Simulation summary

r²SCAN+rVV10 predicts that Ag₂₂Cd₁₇S₈ (#115) has an E_f of -0.28 eV/atom.
r2SCAN meta-GGA gives Ca₄P₂Se (#62) an E_f of -1.49 eV/atom.
r²SCAN+rVV10 predicts that BiGa₃O₆ (#61) has an E_f of -1.91 eV/atom.
r2SCAN meta-GGA gives In₃Mo₄N₈ (#51) an E_f of -0.25 eV/atom.
r2SCAN meta-GGA gives YScZrO₅ (#2) an E_f of -3.80 eV/atom.
r²SCAN+U gives CuNiHfO₄ (#2) an E_f of -2.19 eV/atom.
r2SCAN meta-GGA gives V₄CrRh (#156) an E_f of -0.20 eV/atom.
r²SCAN+rVV10 predicts that YCoGaTe₅ (#2) has an E_f of -0.62 eV/atom.